First-principles data

At the r2SCAN on r2SCAN+rVV10 geometries level, an O atom (in C4H10AlO4; bonded to C and O; accepting an H bond from O) of the adsorbed product of the step O-AlMe(OiPr)* + O3 → O-Al(OiPr)(OOOMe)* (earlier: AlMe2(OiPr) monomer binds at O-H and loses Me as CH4) on (101) surface of α-cristobalite SiO2 with a single-silanol density of 4.9 nm⁻² (surface coverage 0.61 nm⁻²) (remark: the product may have lower forms; less sure, as electrons probably drifted into a level that the hole pulls down) shows a Bader charge of O with the core hole (hole charge included) of -0.41 e and a gain in QTAIM electron population of the adsorbate due to the core hole (exaggerates the charge transfer) of 0.12.
According to r2SCAN on r2SCAN+rVV10 geometries, a surface O atom (bonded to 2 Al, and to O of the adsorbate; level with the adsorbate-free surface's top heavy atom) beside adsorbed atomic O on bare amorphous Al2O3 (coverage 0.90 per nm²) (remark: one small patch, and a learned potential made the glass) has a Bader atomic charge q(O) in the electronic ground state of -0.96 e.
According to r2SCAN on r2SCAN+rVV10 geometries, a surface O atom (bonded to 2 Hf, and to Hf of the adsorbate; 0.7 Å below the adsorbate-free surface's top heavy atom) beside the adsorbed product of the step O-H* + O-Hf(NMe2)3* → (O)2Hf(NMe2)2* + HNMe2 (earlier: Hf(NMe2)4 binds at O-H and loses NMe2 as HNMe2) on hydroxylated (-111) surface of monoclinic HfO2 with 2.3 terminal and 2.3 bridging OH groups per nm² (surface coverage 0.76 nm⁻²) (remark: the product may have lower forms) has a Bader atomic charge q(O) in the electronic ground state of -1.28 e and a Bader charge of O with the core hole (hole charge included) of -0.78 e.